bare Au(111), ordered monolayer of the sulfonic acid C12H26O3S (R-SO3H → RSO3* + ½ H2, R = dodecyl), 3.92 molecules per nm², 2 per cell by optB88-vdW on rev-vdW-DF2 geometries (remark: not checked against measurements; without the herringbone reconstruction) → grafting energy per molecule from the vapour onto the ungrafted surface (favourable when negative) -1.49 eV
GaN, point defect Au_Ga, charge -1, spin 1/2, about C3v symmetry, nucleus: Ga with 4 N at 1.88 to 1.96 Å, 3.21 Å from the atom with the most spin, mean of 6 alike by DD-PBE0 on HSE06 geometries (remark: the isotropic part lacks core polarization) → isotropic hf interaction constant a of ⁶⁹Ga -4.45 MHz, Ga-69 dipolar hyperfine constant A_dip (A∥ = A_iso + 2A_dip) 0.36 MHz
clean β-Ga2O3(010) surface, Cl atom (bonded to Hf; Cl-Hf 2.31 Å) of intact adsorbed HfCl4, coverage 0.73 per nm² by HSE06 ΔSCF on r2SCAN+rVV10 geometries (remark: not checked against measurements; the surface is metastable, as it has a lower form; at best metastable, as a reacted form is lower; a bond of the surface opens) → Cl 2p3/2 BE shift (reference: Cl attached to Hf in HfCl4 vapor) -1.59 eV
the reaction Al(C2H5)2Cl* → Al(C2H5)Cl* + C2H5* on Al/Cu-terminated θ-CuAl2(101) by harmonic transition-state theory on rev-vdW-DF2 (remark: this method missed its lab check on barriers; the saddle is mainly another motion than the bond's breaking) → log10 of the forward rate constant in s⁻¹ at 200 °C 7.7, log10 of the forward rate constant in s⁻¹ at 300 °C 8.5, log10 of the forward rate constant in s⁻¹ at 400 °C 9.0, log10(k_rev/s⁻¹) at 300 °C, per site at unit coverages 8.3, log10 of the probability of reaction per surface impingement from the gas at 300 °C 0.0